Simulation summary

| Crystal | Space group | System | Method | Result |
|---|---|---|---|---|
| cubic elemental silicon | Fd-3m, No. 227 | substitutional Te on the Si site at the interstitial-type Frank partial dislocation, Burgers vector 1/3⟨111⟩, line along ⟨110⟩, fault plane (111), core structure: 5/7 ring, with every atom fourfold, one defect per 15.4 Å of line | r2SCAN meta-GGA | d_min(Te–X) in bulk, X = any neighboring atom, charge state +2 2.63 Å; q_Löwdin(Te), bulk, defect charge +2 0.43 e |
| cubic gallium monoarsenide | F-43m, No. 216 | tellurium on the arsenic sublattice at the Ga-core 90° Shockley partial dislocation, Burgers vector 1/6⟨112⟩, line along ⟨110⟩, glide plane (111), core structure: glide set, with the double-period reconstruction, one defect per 16.0 Å of line | r2SCAN meta-GGA | nearest-neighbor distance of Te at the dislocation core, charge state +1 2.66 Å; net atomic charge of Te at the dislocation core from Löwdin population analysis, charge state +1 0.27 e; distance from the dislocation core center to the most stable site, q = +1 0.9 Å; excess Voronoi volume of its most stable site in the clean dislocation core, for charge state +1 2.2 % |